{"compound": "MoSi2", "space_group": "I4/mmm", "system": "free-standing 1.13 nm thick (110) film, 5 atomic layers, with 5.6 Cl atoms/nm² adsorbed in an ordered layer on the top face", "method": "r2SCAN", "remark": "this method missed its lab check on elements' work functions", "WF (avg. of top and bottom faces) [eV]": 5.14}
{"compound": "layer of N adatoms on the (0001) surface of Ti5Si3 with mixed Si-Ti termination", "system": "simulation cell of 1.44 nm² in the surface plane", "method": "rev-vdW-DF2", "remark": "the surface itself rearranges", "φ (coverage 8.3 nm⁻²) [eV]": 5.35, "average net Bader charge on each adsorbate at 8.3 nm^-2 [e]": -1.73, "φ (coverage 18.8 nm⁻²) [eV]": 6.10, "average net Bader charge on each adsorbate at 18.8 nm^-2 [e]": -1.81}
{"compound": "F-covered Ag(100) at a coverage of 6.0 F atoms/nm², starting from the clean surface", "system": "lateral cell area of 1.33 nm²", "method": "rev-vdW-DF2//r²SCAN+rVV10", "remark": "r2SCAN+rVV10 missed its lab check on level shifts", "E_vac − EF [eV]": 6.17, "modification-induced work function change, ΔΦ [eV]": 1.65}
{"compound": "adlayer of CoCp on Co/Si-terminated CoSi2(110)", "system": "simulation cell of 1.62 nm² in the surface plane", "method": "rev-vdW-DF2", "φ (coverage 2.5 nm⁻²) [eV]": 4.16, "average net Bader charge on each adsorbate at 2.5 nm^-2 [e]": -0.19, "φ (coverage 3.1 nm⁻²) [eV]": 4.08, "average net Bader charge on each adsorbate at 3.1 nm^-2 [e]": -0.16, "φ (coverage 3.7 nm⁻²) [eV]": 4.09, "average net Bader charge on each adsorbate at 3.7 nm^-2 [e]": -0.16}
{"compound": "HfN", "space_group": "Fm-3m", "system": "free-standing 0.61 nm diameter [111] nanowire, 20 atoms per repeat, as Hf10N10", "method": "PBEsol on rescaled r²SCAN geometries", "remark": "this method missed its lab check on elements' work functions; partly reconstructed from the ideal cut; counted from a Fermi level inside its gap", "electron work function [eV]": 3.11}
{"compound": "adsorbed Al(CH3) on Al/Cu-terminated η2-CuAl(001), axes b < c < a", "system": "simulation cell of 1.23 nm² in the surface plane", "method": "rev-vdW-DF2", "remark": "the surface itself rearranges; at best metastable in rev-vdW-DF2", "φ (coverage 11.4 nm⁻²) [eV]": 4.30, "average net Bader charge on each adsorbate at 11.4 nm^-2 [e]": 0.35}
{"compound": "an adlayer of NH on Ir(100)", "system": "1.19 nm² cell", "method": "rev-vdW-DF2", "remark": "lies above a mixture of thinner and denser layers in rev-vdW-DF2", "φ (coverage 11.8 nm⁻²) [eV]": 3.93, "average net Bader charge on each adsorbate at 11.8 nm^-2 [e]": -0.54}
{"compound": "Cu2Al3", "space_group": "P-3m1", "system": "freestanding 1.14 nm thick membrane with (10-10) surface orientation, made, 10 atomic layers, symmetric Al termination", "method": "RPBE on rescaled r²SCAN geometries", "remark": "this method missed its lab check on elements' work functions", "electron work function [eV]": 4.30}
{"compound": "NbP", "space_group": "I4_1md", "system": "freestanding 0.67 nm thick membrane with (100) surface orientation, made, 4-atomic-layer slab, ordered H adsorption on the top side at a coverage of 2.6 × 10¹⁴ atoms/cm²", "method": "r2SCAN", "remark": "this method missed its lab check on elements' work functions", "WF (avg. of top and bottom faces) [eV]": 4.65}
{"compound": "Re", "space_group": "P6_3/mmc", "system": "freestanding 0.63 nm thick membrane with (10-11) surface orientation, made, 6-atomic-layer slab, Re-terminated on both sides with an unrelaxed first interlayer spacing of 0.35 Å", "method": "RPBE on rescaled r²SCAN geometries", "remark": "this method missed its lab check on elements' work functions", "electron work function [eV]": 4.81}
{"compound": "AuAl2", "space_group": "Fm-3m", "system": "free-standing 2.97 nm thick (110) film, 14 atomic layers", "method": "r2SCAN", "remark": "this method missed its lab check on elements' work functions", "electron work function [eV]": 4.62}
{"compound": "TiSi2", "space_group": "Cmcm", "system": "free-standing wire, 1.47 nm across and running along [100],, modeled as a periodic Ti14Si28 cell of 42 atoms", "method": "RPBE on rescaled r²SCAN geometries", "remark": "this method missed its lab check on elements' work functions", "electron work function [eV]": 4.15}
{"compound": "O-covered Rh(111) at a coverage of 5.4 O atoms/nm², starting from the clean surface", "system": "lateral cell area of 0.75 nm²", "method": "r²SCAN+rVV10", "remark": "r2SCAN+rVV10's magnetism here may be an artefact; this method missed its lab check on level shifts", "E_vac − EF [eV]": 5.96, "modification-induced work function change, ΔΦ [eV]": 0.72}
{"compound": "TaC", "space_group": "Fm-3m", "system": "free-standing 0.39 nm thick (111) film, 3 atomic layers, both faces Ta-terminated", "method": "RPBE on rescaled r²SCAN geometries", "remark": "this method missed its lab check on elements' work functions", "electron work function [eV]": 4.64}
{"compound": "CuAl2", "space_group": "I4/mcm", "system": "freestanding 1.1 nm thick membrane with (100) surface orientation, made, 11-atomic-layer slab with two Al-terminated surfaces, each cleaved 1.09 Å above the underlying Al layer, top side carrying an ordered N adlayer of 3.5 × 10¹⁴ atoms/cm²", "method": "r2SCAN", "remark": "this method missed its lab check on elements' work functions; partly reconstructed from the ideal cut", "WF (avg. of top and bottom faces) [eV]": 4.15}
{"compound": "Ru2Al3", "space_group": "I4/mmm", "system": "freestanding 1.43 nm thick membrane with (001) surface orientation, made, 10 atomic planes, both surfaces ending in Al 1.26 Å above the adjacent Ru plane as cut", "method": "PBEsol on rescaled r²SCAN geometries", "remark": "this method missed its lab check on elements' work functions", "electron work function [eV]": 3.35}
{"compound": "an adlayer of CO on Al-terminated D023-ZrAl3(110)", "system": "1.47 nm² cell", "method": "rev-vdW-DF2", "remark": "at best metastable in rev-vdW-DF2; a forced packing, past saturation", "φ (coverage 14.3 nm⁻²) [eV]": 5.17, "φ (coverage 16.3 nm⁻²) [eV]": 5.35, "average net Bader charge on each adsorbate at 16.3 nm^-2 [e]": -0.70}
{"compound": "Pd2Al3", "space_group": "P-3m1", "system": "free-standing wire, 1.25 nm across and running along [0001],, modeled as a periodic Al24Pd16 cell of 40 atoms", "method": "PBEsol on rescaled r²SCAN geometries", "remark": "this method missed its lab check on elements' work functions", "electron work function [eV]": 4.58}
{"compound": "W2N", "space_group": "I4_1/amd", "system": "free-standing wire, 0.55 nm across and running along [110],, modeled as a periodic W8N4 cell of 12 atoms", "method": "RPBE on rescaled r²SCAN geometries", "remark": "this method missed its lab check on elements' work functions; partly reconstructed from the ideal cut; counted from a Fermi level inside its gap", "electron work function [eV]": 4.00}
{"compound": "an adlayer of CH3 on Al-terminated NiAl(100)", "system": "1.0 nm² cell", "method": "rev-vdW-DF2", "φ (coverage 8.0 nm⁻²) [eV]": 4.58, "average net Bader charge on each adsorbate at 8.0 nm^-2 [e]": -0.71, "φ (coverage 9.0 nm⁻²) [eV]": 4.66, "average net Bader charge on each adsorbate at 9.0 nm^-2 [e]": -0.70, "φ (coverage 10.0 nm⁻²) [eV]": 4.55, "average net Bader charge on each adsorbate at 10.0 nm^-2 [e]": -0.71}
{"compound": "TiN", "space_group": "Fm-3m", "system": "free-standing 1.06 nm thick (100) film, 5 atomic layers, with 5.6 O atoms/nm² adsorbed in an ordered layer on the top face", "method": "PBEsol on rescaled r²SCAN geometries", "remark": "this method missed its lab check on elements' work functions; partly reconstructed from the ideal cut", "WF (avg. of top and bottom faces) [eV]": 5.02}
{"compound": "TaP", "space_group": "I4_1md", "system": "freestanding 1.14 nm thick membrane with (001) surface orientation, made, 8 atomic layers thick, inequivalent surfaces, Ta-terminated top covered by an ordered nitrogen overlayer at 9 atoms nm⁻²", "method": "r2SCAN", "remark": "this method missed its lab check on elements' work functions", "WF (avg. of top and bottom faces) [eV]": 6.33}
{"compound": "N-covered W(110) at a coverage of 4.7 N atoms/nm², starting from the clean surface", "system": "lateral cell area of 0.85 nm²", "method": "RPBE//r²SCAN+rVV10", "remark": "r2SCAN+rVV10 missed its lab check on level shifts", "E_vac − EF [eV]": 4.96, "modification-induced work function change, ΔΦ [eV]": 0.31}
{"compound": "O-covered Au(111) at a coverage of 13.7 O atoms/nm², starting from the clean surface", "system": "lateral cell area of 0.87 nm²", "method": "r²SCAN+rVV10", "remark": "a rebuilt layer, which a real surface needn't reach; this method missed its lab check on level shifts", "E_vac − EF [eV]": 6.36, "modification-induced work function change, ΔΦ [eV]": 1.09}
{"compound": "O-covered Ta(110) at a coverage of 13.0 O atoms/nm², starting from the clean surface", "system": "lateral cell area of 0.92 nm²", "method": "r²SCAN+rVV10", "remark": "this method missed its lab check on level shifts", "E_vac − EF [eV]": 4.96, "modification-induced work function change, ΔΦ [eV]": 0.01}
{"compound": "WSi2", "space_group": "I4/mmm", "system": "freestanding 1.14 nm thick membrane with (110) surface orientation, made, 5-atomic-layer slab, ordered Cl adsorption on the top side at a coverage of 5.6 × 10¹⁴ atoms/cm²", "method": "RPBE on rescaled r²SCAN geometries", "remark": "this method missed its lab check on elements' work functions", "WF (avg. of top and bottom faces) [eV]": 4.96}
{"compound": "OsAl", "space_group": "Pm-3m", "system": "free-standing wire, 1.47 nm across and running along [100],, modeled as a periodic Al19Os19 cell of 38 atoms", "method": "PBEsol on rescaled r²SCAN geometries", "remark": "this method missed its lab check on elements' work functions", "electron work function [eV]": 4.68}
{"compound": "Ti", "space_group": "P6_3/mmc", "system": "freestanding 2.9 nm thick membrane with (10-11) surface orientation, made, 26-atomic-layer slab, Ti-terminated on both sides with an unrelaxed first interlayer spacing of 0.37 Å", "method": "r2SCAN", "remark": "this method missed its lab check on elements' work functions; magnetic here, unlike the bulk, perhaps spuriously", "electron work function [eV]": 4.00}
{"compound": "PtAl2", "space_group": "Fm-3m", "system": "freestanding 1.67 nm thick membrane with (100) surface orientation, made, 11 atomic layers, symmetric Al termination", "method": "PBEsol on rescaled r²SCAN geometries", "remark": "this method missed its lab check on elements' work functions", "electron work function [eV]": 3.99}
{"compound": "Os2Al3", "space_group": "I4/mmm", "system": "freestanding 1.76 nm thick membrane with (110) surface orientation, made, number of atomic layers N = 8", "method": "PBEsol on rescaled r²SCAN geometries", "remark": "this method missed its lab check on elements' work functions", "electron work function [eV]": 4.92}
{"compound": "S-covered Cu(100) at a coverage of 3.9 S atoms/nm², starting from the clean surface", "system": "lateral cell area of 1.01 nm²", "method": "rev-vdW-DF2//r²SCAN+rVV10", "remark": "r2SCAN+rVV10 missed its lab check on level shifts", "E_vac − EF [eV]": 5.36, "modification-induced work function change, ΔΦ [eV]": 0.60}
{"compound": "Pt2Al3", "space_group": "P-3m1", "system": "freestanding 0.85 nm thick membrane with (01-12) surface orientation, made, number of atomic layers N = 12", "method": "PBEsol on rescaled r²SCAN geometries", "remark": "this method missed its lab check on elements' work functions", "electron work function [eV]": 4.69}